{"formula": "Sn₂SbAs₃", "sg": "P3̄m1, no. 164", "xc": "r2SCAN+rVV10", "enthalpy of formation [eV/atom]": -0.03}